Simulation summary

## Zr2CoNi (P21/m), Al substituting for Co, 25% Al
HSE results
DOS near E_F (about ±0.4 eV): 0.505 states/eV per atom

## Hf2Zr3C2N3 (I4/mmm)
PET-OMat-S (machine-learned potential) results
remark: without LO-TO splitting
highest Γ-point phonon frequency: 558 cm^-1